Calculated properties

When a heterobilayer with HfS2 on top of polar CuBiP2S6 (√3×√3 supercell stacked on 1×1 with a 30° rotation, lattice mismatch taken up by the polar layer, whose dipole points towards the HfS2 on its side with Cu) is calculated with optB86b-vdW (remark: not checked against measurements), the energy of the valence band top measured from the vacuum level above is -6.054 eV and the CBM energy referenced to the top-surface vacuum level is -5.315 eV.
We ran HSE06 on r2SCAN+rVV10 geometries on GaN in the flat-layer P6_3/mmc-type hexagonal structure (planarity imposed), with Mg on 8.33% and Ti on 8.33% of cation sites (Ga40Mg4Ti4N48 SQS supercell, one configuration, coherent with wurtzite (0001) at 0% biaxial strain) (remark: this method missed its lab check) and found that its calculated energy gap (counting any defect levels) is 2.89 eV.
When the reaction Ni(tmeda)* → Ni* + tmeda* on Al-terminated NiAl(100) (tmeda: tetramethylethylenediamine) is calculated with rev-vdW-DF2 (remark: this method missed its lab check), the reaction barrier measured from the adsorbed reactant is 0.81 eV.
When V_Si near the nitrided SiO2/4H-SiC interface on the polar faces (0.6 Å into the 4H-SiC from interface 1, the Si face, (0001), of 4H-SiC against nitrided SiO2, at a site bonded to 3 C + 1 N) is calculated with DFT-r2SCAN (remark: one site in one model; a metastable level in HSE06; a broken-symmetry spin state; the same calculation in HSE06 missed its lab check), the ε(-1/-2) − E_VBM, 4H-SiC is 1.63 eV.
When substitutional Au on the Ge site (Au_{Ge}) in rutile germanium oxide (No. 136) (spin magnetic moments of 0 and 1 μB in charge states +1 and 0, respectively, metastable in charge state 0) is calculated with DD-r2SCAN (remark: the carrier changes its orbital on the way; such barriers missed their lab check, and real ones can be far lower), the Marcus-theory energy barrier to electron capture, initial charge +1 is 0.39 eV, the classical hole capture barrier at charge 0 from the configuration coordinate diagram is 0.39 eV and the Marcus barrier for hole capture in charge state 0 is 0.34 eV.
When substitutional Na on the Pb site (Na_{Pb}) in tetragonal lead titanium oxide is calculated with DD-RSH-CAM (remark: a charge may not be stable; a further charge may be stable; this method missed its lab check), the highest thermodynamically stable charge state is 1 e.
When pyridine adsorbed on fluorinated hexagonal La2O3(0001), with 15.0 F per nm² (coverage 0.83 per nm², intact) is calculated with ωB97M-V//r2SCAN+rVV10 (remark: not checked against measurements; one of several forms of this termination; the surface is metastable, as it has a lower form), the adsorption energy (negative if bound) is -1.06 eV.
When gaseous Ag(C2H4) (name: (ethylene)silver) is calculated with binary-encounter-Bethe (BEB) theory on G0W0 levels//ωB97X-D3(BJ) (remark: not checked against measurements), the maximum of the total ionization cross section σ_ion(E) for electron collisions is 12.1 Å² and the electron ionization (EI) cross-section peak energy is 72 eV.
We ran DD-r2SCAN on a F–Ba defect pair (F_{O}–Ba_{Hf}) in baddeleyite-type hafnium dioxide (O site with Hf coordination number 3 and average bond distance 2.08 Å, supercell moment 1 μB for charge 0, 0 μB for charge -1) (remark: one charge is never the lowest (negative U); such values missed their lab check) and found that its emission linewidth at 0 K for electron capture by the 0 charge state is 0.55 eV.
When the reaction Si-H* + InCp → Si-In* + CpH (ligand exchange on a hydrogen-ended surface) on H:Si(100)-2×1 with both atoms of every dimer singly terminated (periodic cell with a 1.18 nm² cross section) is calculated with r2SCAN+rVV10 (remark: its k-points omit Γ, so the gap may be too wide), the lowest unoccupied energy level of the product slab with respect to vacuum, without any gaseous by-product is -3.32 eV.
When an In atom (bonded to 5 O at 2.14 to 2.16 Å) in amorphous In-Ga-Zn oxide (In:Ga:Zn = 2:1:3) (defect-free, quenched sample 5) is calculated with HSE06 on r2SCAN geometries (remark: such values missed their lab check, which had only other elements; a learned potential made the glass), the C_Q (e²qQ/h) of ¹¹⁵In is 249 MHz.
When an O atom (neighbours Ga at 1.89 Å (which has 3 O), Ga at 1.90 Å (4 O), Zn at 1.95 Å (4 O); 3.06 Å from the defect) at an O vacancy with one H 3.2 Å away (charge 0; as H on metal; the missing O was bonded to 2 Ga and 1 Zn; the metals nearest to the vacant site are Ga at 1.6 Å, Zn at 1.7 Å, Zn at 2.6 Å, Ga at 3.1 Å and Ga at 3.2 Å) in non-crystalline Ga-Zn oxide of metal composition Ga:Zn = 1:1 is calculated with DFT-r2SCAN (remark: a learned potential made the glass; this form is never the stable one in HSE06), the atomic s spin population ρs in the PAW sphere is 0.004 electrons and the p component of the local spin magnetization in the PAW sphere is 0.049 electrons.
When a surface Mo atom (bonded to 10 Mo, and to W and Cl of the adsorbate; 0.1 Å above the adsorbate-free surface's top heavy atom; one of 2 alike) beside reacted WOCl4 (split into Cl3OW (on Mo) and Cl (on Mo)) on pristine Mo(110) (adsorbate coverage of 0.89 per nm²) is calculated with r2SCAN ΔSCF on r2SCAN+rVV10 geometries (remark: its lab check passed, but had no case like this; other products may be lower), the Mo 3d5/2 BE (vs. EF, one-point calibration to experiment) is 227.63 eV, the XPS chemical shift of Mo 3d5/2 from the substrate component is -0.26 eV, the Mo 3d5/2 XPS shift due to initial-state effects, measured from the substrate's own peak is -0.19 eV and the Mo 3d5/2 final-state shift vs. the substrate line is -0.07 eV.
When an ordered monolayer of the phosphonic acid C6H7O3P (R-PO(OH)2 → RPO3* + H2, R = phenyl) on bare Pt(111) (3.75 molecules per nm², 1 per cell) is calculated with BEEF-vdW on rev-vdW-DF2 geometries (remark: not checked against measurements), the monolayer formation energy per molecule from the uncoated substrate and the vapor (negative values favorable) is 0.38 eV and the work function of the bare surface is 5.92 eV.
We ran B2GP-PLYP-D3(BJ)//ωB97X-D3(BJ) on the gas-phase dissociative electron attachment e⁻ + ScCp2(SiH3) → ScCp2⁻ + SiH3 (remark: not checked against measurements; a ground state's spin is unsure) and found that its Eth (thermochemical, 0 K) is 2.67 eV.
When the reaction Si-O + H2S → Si-SH + H-O of one molecule with one Si-O bond in fluorosilicate glass (SiOF) with 7% F (modelled as Si36F8O68) (at one 1.59 Å bond picked as typical, with the attacked Si bonded to 1 F and 3 O, and the leaving O to 2 Si at an angle of 153° to the bond, at the transition state) is calculated with r2SCAN+rVV10 (remark: the glass is a bond-switching model; the attacked bond doesn't fully break), the Si–O distance (attacked atom to leaving atom) is 1.79 angstrom, the separation between the Si under attack and the incoming molecule's S is 2.34 angstrom, the distance of the transferred hydrogen atom from the molecule's sulfur atom is 1.98 angstrom and the leaving O–transferred H separation is 1.05 angstrom.